First-principles data

r²SCAN run on Mg4CuGa (I422), +1.6% biaxial strain in the (110) plane finished: density of states within about 0.2 eV of the Fermi level = 0.328 states/eV per atom, mean in-plane stress, positive in tension = 1.813 GPa
r²SCAN run on trigonal Co2Mg3 (No. 164), on the lattice of Co2In3 finished: density of states within about 0.2 eV of the Fermi level = 0.612 states/eV per atom, spin polarisation near the Fermi level = -34.47 %, largest spin moment on one atom = 1.706 μB
rVV10 run on SnSc6Te10 (R-3m) finished: computed smallest direct gap = 0.757 eV
r²SCAN run on orthorhombic B4Ta3Ti (No. 25), +2.4% uniaxial strain along [001] finished: density of states within about 0.2 eV of the Fermi level = 0.233 states/eV per atom, energy relative to the unstrained cell = 8.805 meV/atom, uniaxial stress, positive in tension = 10.24 GPa
r2SCAN+D3(BJ)-ATM run on C16H14IN3S2 (P1) finished: computed smallest direct gap = 3.114 eV
GGA-PBEsol run on SnSiGeO6 (P1), +2.4% biaxial strain in the (010) plane finished: volume = 15 Å³/atom
r²SCAN run on tetragonal B2CaFe2 (No. 139), at 2 GPa finished: density of states within about 0.2 eV of the Fermi level = 0.409 states/eV per atom, spin polarisation near the Fermi level = -66.69 %, largest spin moment on one atom = 1.146 μB
LAK run on tetragonal CdGaGeInN4 (No. 82), -3% uniaxial strain along [100], other dimensions held finished: hole mass (harmonic mean over directions) = 0.402 m_e
r²SCAN run on Ga4Al2AsSb5 (C2), -0.5% biaxial strain in the (001) plane finished: hole mass (harmonic mean over directions) = 0.146 m_e, energy relative to the unstrained cell = 0.524 meV/atom, mean in-plane stress, positive in tension = -0.559 GPa
r²SCAN run on Fe6Ga2N (P4/mmm) finished: magnetic moment = 1.7 μB/atom
GGA-PBEsol run on orthorhombic AgCd2GaO4 (No. 39) finished: formation energy = -1.1 eV/atom
PBEsol+D3(BJ) run on Cd2InSbO6 (R3) finished: electron effective mass = 0.14 m_e